PBEsol predicts that AsGa<sub>2</sub>N<sub>3</sub> (Imm2) (lattice parameters set to InGa<sub>2</sub>N<sub>3</sub> values) (remark: without LO-TO splitting) has a top zone-centre optical mode of 649 cm-1.
r2SCAN+D3(BJ) predicts that InGa4AlP6 (R3) (-1% biaxial strain in the (0001) plane) (remark: without LO-TO splitting) has a top zone-centre optical mode of 460 cm-1.
PBE predicts that intermetallic Co<sub>2</sub>FeMg (Fm-3m) (remark: without LO-TO splitting) has a top zone-centre optical mode of 354 cm-1.
PET-OMat-S (machine-learned potential) predicts that V<sub>2</sub>GeSn (P3m1) (remark: without LO-TO splitting) has a top zone-centre optical mode of 312 cm-1.
PW91 gives t-selenium (remark: without LO-TO splitting) a top zone-centre optical mode of 221 cm-1. Experiment gives it a highest zone-centre phonon of 237 cm⁻¹ (trigonal, A1 mode, Raman scattering).
PET-OMat-S (machine-learned potential) gives nickel gallium selenide (NiGa<sub>2</sub>Se<sub>4</sub>) (I-42m) (remark: without LO-TO splitting) a top zone-centre optical mode of 247 cm-1.
rigid-ion Morse (force field) predicts that titanium orthosilicate (TiSiO<sub>4</sub>) (Cmmm) (under biaxial strain of -0.75% in the (010) plane) (remark: without LO-TO splitting) has a top zone-centre optical mode of 966 cm-1.
PET-OMAD-S (machine-learned potential) gives palladium indium silicide (PdIn<sub>2</sub>Si<sub>2</sub>) (P-3m1) (remark: without LO-TO splitting) a top zone-centre optical mode of 445 cm-1.
PET-OMat-S (machine-learned potential) predicts that niobium vanadium oxide (NbV<sub>3</sub>O<sub>8</sub>) (Cmmm) (remark: without LO-TO splitting) has a top zone-centre optical mode of 803 cm-1.
PBEsol gives intermetallic W<sub>2</sub>Mo (P-3m1) (under biaxial strain of -0.75% in the (0001) plane) (remark: without LO-TO splitting) a top zone-centre optical mode of 237 cm-1.
PBEsol gives gallium aluminum arsenide (GaAlAs<sub>2</sub>) (P3m1) (remark: without LO-TO splitting) a top zone-centre optical mode of 355 cm-1.
PET-OMat-S (machine-learned potential) predicts that magnesium ruthenium arsenide (MgRuAs<sub>2</sub>) (R3m) (remark: without LO-TO splitting) has a top zone-centre optical mode of 271 cm-1.